Relaxed structures from a DFT study of W substituting for Al at the coincidence interface of Al3Sc(111) with two sheets of graphene

They can include metastable forms and reference structures, such as a clean host or a free molecule. Learned potentials proposed many of the starting structures, and made any amorphous part.

A slab (Al53C64Sc18W), relaxed in r2SCAN+rVV10 with the first 44 atoms held:
136
Lattice="8.6554 4.9972 0 -8.6554 4.9972 0 0 0 32.02" pbc="T T F"
C -2.894 2.493 9.842
C 4.319 4.992 9.841
C 5.761 4.992 9.842
C 3.598 6.241 9.842
C 6.482 6.241 9.841
C 4.319 7.49 9.841
C -0.731 1.244 9.855
C 2.155 1.244 9.86
C -0.009 2.493 9.859
C 1.433 2.492 9.864
C 4.319 2.493 9.859
C -5.058 3.741 9.855
C -2.172 3.741 9.856
C -0.73 3.742 9.86
C 2.155 3.742 9.866
C 3.598 3.743 9.855
C 6.482 3.743 9.856
C -7.221 4.992 9.864
C -4.337 4.991 9.866
C -2.893 4.991 9.867
C -0.01 4.992 9.865
C 1.433 4.992 9.867
C 8.646 4.992 9.866
C -5.058 6.242 9.864
C -2.172 6.242 9.865
C -0.73 6.241 9.863
C 2.155 6.242 9.856
C -2.894 7.49 9.86
C -0.008 7.489 9.865
C 1.434 7.49 9.86
C -0.73 8.739 9.867
C 2.155 8.739 9.859
Al -2.2 2.061 13.476
Al 0.738 2.064 13.467
Al -6.503 4.604 13.467
Al -0.728 4.604 13.467
Al 5.04 4.607 13.476
Al -5.081 7.057 13.467
Al -2.149 7.057 13.467
Al 0.686 7.061 13.467
Al 3.625 7.058 13.476
Sc -3.615 4.575 13.609
Sc 2.155 4.575 13.609
Sc 7.925 4.575 13.609
C 0.775 1.207 6.489
C -1.388 2.456 6.487
C 0.055 2.456 6.488
C 2.939 2.456 6.489
C -3.552 3.705 6.487
C -2.109 3.706 6.488
C 0.775 3.705 6.488
C 2.219 3.706 6.488
C 5.103 3.705 6.488
C -5.716 4.955 6.489
C -4.273 4.955 6.489
C -1.388 4.955 6.488
C 0.055 4.955 6.488
C 2.939 4.955 6.487
C 4.382 4.955 6.487
C 7.267 4.955 6.488
C -6.437 6.204 6.489
C -3.552 6.204 6.489
C -2.109 6.204 6.489
C 0.775 6.204 6.488
C 2.219 6.204 6.487
C 5.103 6.204 6.486
C 6.546 6.204 6.487
C -4.273 7.454 6.489
C -1.388 7.453 6.488
C 0.055 7.453 6.488
C 2.939 7.453 6.487
C 4.382 7.454 6.487
C -2.109 8.703 6.488
C 0.775 8.703 6.488
C 2.219 8.703 6.488
C 0.055 9.952 6.489
Al 0.731 0.432 15.906
Al -3.619 2.885 15.915
Al 2.151 2.886 15.908
Al -5.081 5.425 15.912
Al -2.152 5.431 15.911
Al 0.691 5.427 15.909
Al 3.616 5.428 15.91
Al 6.46 5.425 15.91
Al -0.733 7.886 15.912
Sc -0.734 2.917 15.971
Sc 5.035 2.911 15.98
Sc 2.153 7.918 15.979
Al -0.737 1.254 18.306
Sc 2.143 1.256 18.3
Al 3.587 3.745 18.311
Al -5.069 3.757 18.325
Al -2.183 3.756 18.305
Al 0.708 3.755 18.306
Al 6.482 3.755 18.302
Al 2.151 6.248 18.301
Sc 5.033 6.244 18.305
Al -3.627 6.254 18.325
Sc -0.731 6.256 18.303
Al 0.711 8.757 18.311
Al -2.175 2.081 20.675
Al 0.71 2.086 20.663
Sc -3.609 4.58 20.679
Al -0.726 4.586 20.675
Sc 2.149 4.587 20.669
Al 5.031 4.565 20.657
Sc 7.92 4.588 20.669
Al -2.164 7.083 20.665
Al 0.726 7.1 20.657
Al 3.599 7.076 20.662
Al -6.469 4.632 20.751
Al -5.087 7.03 20.752
Sc -0.717 2.911 23.002
Al 2.192 2.85 23.039
Sc 5.063 2.931 23.021
Al -7.863 5.421 23.037
Al 0.746 5.378 23.047
Al 6.533 5.406 23.048
Sc 2.155 7.892 23.021
Al -3.634 3.002 23.068
W -5.055 5.416 23.076
Al -2.253 5.393 23.067
Al 3.581 5.396 23.058
Al -0.72 7.942 23.058
Sc -0.689 6.235 25.339
Sc 5.073 6.22 25.338
Al -4.976 3.751 25.378
Sc -6.477 6.237 25.393
Al -3.571 6.176 25.373
Al -0.721 1.186 25.455
Al -2.155 3.74 25.477
Al 0.777 3.775 25.451
Al 2.201 6.233 25.515
Al -2.137 8.715 25.522
Al 3.579 3.784 25.556
Al 0.676 8.748 25.558

A slab (Al53C64Sc18W), relaxed in r2SCAN+rVV10 with the first 44 atoms held:
136
Lattice="8.6554 4.9972 0 -8.6554 4.9972 0 0 0 32.02" pbc="T T F"
C -2.894 2.493 9.842
C 4.319 4.992 9.841
C 5.761 4.992 9.842
C 3.598 6.241 9.842
C 6.482 6.241 9.841
C 4.319 7.49 9.841
C -0.731 1.244 9.855
C 2.155 1.244 9.86
C -0.009 2.493 9.859
C 1.433 2.492 9.864
C 4.319 2.493 9.859
C -5.058 3.741 9.855
C -2.172 3.741 9.856
C -0.73 3.742 9.86
C 2.155 3.742 9.866
C 3.598 3.743 9.855
C 6.482 3.743 9.856
C -7.221 4.992 9.864
C -4.337 4.991 9.866
C -2.893 4.991 9.867
C -0.01 4.992 9.865
C 1.433 4.992 9.867
C 8.646 4.992 9.866
C -5.058 6.242 9.864
C -2.172 6.242 9.865
C -0.73 6.241 9.863
C 2.155 6.242 9.856
C -2.894 7.49 9.86
C -0.008 7.489 9.865
C 1.434 7.49 9.86
C -0.73 8.739 9.867
C 2.155 8.739 9.859
Al -2.2 2.061 13.476
Al 0.738 2.064 13.467
Al -6.503 4.604 13.467
Al -0.728 4.604 13.467
Al 5.04 4.607 13.476
Al -5.081 7.057 13.467
Al -2.149 7.057 13.467
Al 0.686 7.061 13.467
Al 3.625 7.058 13.476
Sc -3.615 4.575 13.609
Sc 2.155 4.575 13.609
Sc 7.925 4.575 13.609
C -2.093 1.237 6.482
C 0.792 1.237 6.483
C -4.257 2.487 6.481
C -1.372 2.486 6.482
C 0.071 2.487 6.483
C 2.955 2.486 6.483
C -6.42 3.736 6.483
C -3.536 3.736 6.482
C -2.093 3.736 6.483
C 0.791 3.736 6.483
C 2.235 3.736 6.483
C 5.119 3.736 6.482
C -8.584 4.985 6.483
C -5.7 4.985 6.483
C -4.257 4.985 6.483
C -1.372 4.985 6.483
C 0.071 4.985 6.483
C 2.955 4.985 6.482
C 4.399 4.985 6.481
C 7.283 4.985 6.482
C -6.42 6.235 6.484
C -3.536 6.234 6.483
C -2.093 6.235 6.483
C 0.792 6.234 6.483
C 2.235 6.235 6.482
C 5.119 6.234 6.481
C -4.257 7.484 6.483
C -1.372 7.483 6.483
C 0.071 7.484 6.483
C 2.955 7.484 6.482
C -2.093 8.733 6.483
C 0.792 8.733 6.483
Al 0.73 0.432 15.909
Al -3.618 2.888 15.911
Al 2.15 2.888 15.909
Al -5.082 5.427 15.908
Al -2.153 5.429 15.909
Al 0.687 5.428 15.907
Al 3.616 5.428 15.909
Al 6.458 5.429 15.908
Al -0.732 7.885 15.912
Sc -0.733 2.916 15.979
Sc 5.038 2.918 15.971
Sc 2.151 7.913 15.971
Al -0.738 1.252 18.31
Sc 2.149 1.254 18.299
Al -5.061 3.756 18.302
Al -2.177 3.753 18.308
Al 0.708 3.757 18.31
Al 3.591 3.752 18.308
Al 6.48 3.755 18.31
Al -3.62 6.25 18.301
Sc -0.736 6.251 18.308
Al 2.15 6.251 18.309
Sc 5.034 6.254 18.307
Al 0.707 8.753 18.308
Al -2.19 2.091 20.675
Al 0.704 2.093 20.662
Al 3.588 2.095 20.671
Al -6.511 4.589 20.67
Sc -3.63 4.594 20.662
Al -0.741 4.599 20.676
Sc 2.156 4.595 20.675
Al 5.036 4.582 20.674
Sc 7.918 4.58 20.677
Al -2.176 7.081 20.678
Al 0.713 7.088 20.672
Al 3.598 7.09 20.677
Sc -0.729 2.921 23.011
Sc 5.031 2.914 23.023
Al -5.046 5.413 23.042
Sc 2.158 7.932 23.024
Al 0.685 0.395 23.069
Al -3.577 2.978 23.109
Al 2.168 2.962 23.07
Al -2.198 5.361 23.108
Al 0.75 5.415 23.056
Al 3.6 5.427 23.06
Al 6.504 5.391 23.057
Al -0.738 7.918 23.063
W -2.115 3.722 25.314
Sc -6.483 6.243 25.345
Al -4.897 3.778 25.444
Al -3.553 6.107 25.447
Sc -0.721 6.228 25.393
Sc 5.066 6.261 25.392
Al -0.742 1.299 25.504
Al 0.672 3.745 25.51
Al 3.546 3.759 25.5
Al 2.178 6.23 25.482
Al -2.143 8.743 25.487
Al 0.681 8.797 25.499

A slab (Al54C64Sc18), relaxed in r2SCAN+rVV10 with the first 44 atoms held:
136
Lattice="8.6554 4.9972 0 -8.6554 4.9972 0 0 0 32.02" pbc="T T F"
C -2.894 2.493 9.842
C 4.319 4.992 9.841
C 5.761 4.992 9.842
C 3.598 6.241 9.842
C 6.482 6.241 9.841
C 4.319 7.49 9.841
C -0.731 1.244 9.855
C 2.155 1.244 9.86
C -0.009 2.493 9.859
C 1.433 2.492 9.864
C 4.319 2.493 9.859
C -5.058 3.741 9.855
C -2.172 3.741 9.856
C -0.73 3.742 9.86
C 2.155 3.742 9.866
C 3.598 3.743 9.855
C 6.482 3.743 9.856
C -7.221 4.992 9.864
C -4.337 4.991 9.866
C -2.893 4.991 9.867
C -0.01 4.992 9.865
C 1.433 4.992 9.867
C 8.646 4.992 9.866
C -5.058 6.242 9.864
C -2.172 6.242 9.865
C -0.73 6.241 9.863
C 2.155 6.242 9.856
C -2.894 7.49 9.86
C -0.008 7.489 9.865
C 1.434 7.49 9.86
C -0.73 8.739 9.867
C 2.155 8.739 9.859
Al -2.2 2.061 13.476
Al 0.738 2.064 13.467
Al -6.503 4.604 13.467
Al -0.728 4.604 13.467
Al 5.04 4.607 13.476
Al -5.081 7.057 13.467
Al -2.149 7.057 13.467
Al 0.686 7.061 13.467
Al 3.625 7.058 13.476
Sc -3.615 4.575 13.609
Sc 2.155 4.575 13.609
Sc 7.925 4.575 13.609
C 0.105 0.143 6.434
C -2.059 1.393 6.433
C 0.826 1.392 6.434
C 2.269 1.393 6.434
C -4.223 2.642 6.433
C -1.338 2.641 6.434
C 0.105 2.642 6.434
C 2.99 2.642 6.434
C 4.433 2.642 6.434
C -6.386 3.891 6.434
C -3.502 3.891 6.434
C -2.059 3.891 6.434
C 0.826 3.891 6.434
C 2.269 3.891 6.434
C 5.153 3.891 6.433
C 6.596 3.891 6.434
C -5.666 5.14 6.434
C -4.223 5.14 6.434
C -1.338 5.14 6.434
C 0.105 5.14 6.434
C 2.99 5.14 6.433
C 4.433 5.14 6.433
C 7.317 5.14 6.434
C -3.502 6.389 6.434
C -2.059 6.39 6.434
C 0.826 6.389 6.434
C 2.269 6.39 6.433
C 5.153 6.389 6.432
C -1.338 7.639 6.434
C 0.105 7.639 6.434
C 2.99 7.639 6.433
C 0.826 8.888 6.434
Al 0.732 0.431 15.909
Al -3.618 2.888 15.911
Al 2.152 2.887 15.91
Al -5.082 5.427 15.909
Al -2.153 5.428 15.909
Al 0.689 5.427 15.909
Al 3.616 5.428 15.91
Al 6.459 5.427 15.91
Al -0.733 7.884 15.91
Sc -0.733 2.916 15.972
Sc 5.037 2.916 15.972
Sc 2.152 7.913 15.972
Al -0.735 1.254 18.308
Sc 2.15 1.254 18.301
Al -5.063 3.753 18.309
Al -2.181 3.754 18.308
Al 0.708 3.753 18.309
Al 3.59 3.754 18.308
Al 6.478 3.753 18.309
Al -3.62 6.251 18.307
Sc -0.735 6.251 18.301
Al 2.15 6.251 18.308
Sc 5.035 6.251 18.302
Al 0.704 8.752 18.307
Al -2.18 2.091 20.669
Al 0.708 2.09 20.67
Al 3.591 2.091 20.668
Al -6.508 4.589 20.669
Sc -3.623 4.59 20.677
Al -0.737 4.589 20.67
Sc 2.148 4.59 20.677
Al 5.033 4.589 20.671
Sc 7.918 4.59 20.677
Al -2.177 7.087 20.67
Al 0.705 7.088 20.669
Al 3.593 7.087 20.67
Sc -0.739 2.928 23.008
Sc 5.031 2.927 23.008
Sc 2.146 7.925 23.008
Al 0.68 0.415 23.069
Al -3.623 2.956 23.066
Al 2.146 2.959 23.068
Al -5.044 5.413 23.069
Al -2.203 5.413 23.067
Al 0.725 5.414 23.068
Al 3.566 5.412 23.068
Al 6.495 5.413 23.068
Al -0.739 7.955 23.067
Sc 2.144 1.268 25.352
Sc -0.741 6.265 25.352
Sc 5.029 6.266 25.352
Al -0.74 1.243 25.522
Al -5.046 3.778 25.522
Al -2.206 3.779 25.519
Al 0.725 3.778 25.521
Al 3.564 3.779 25.521
Al 6.495 3.779 25.519
Al -3.626 6.241 25.523
Al 2.145 6.24 25.52
Al 0.679 8.776 25.521
